Calculated properties

rock-salt-structured CaO with Ca-site Sr substitution (2 in 16 f.u.), one quasi-random cell, stress-free, space group Fmmm
functional: GGA-PBEsol
remark: not checked against measurements
lowest zone-center optical phonon (32-atom cell, no LO-TO splitting): 136 cm-1
highest zone-center optical phonon (32-atom cell, no LO-TO splitting): 481 cm-1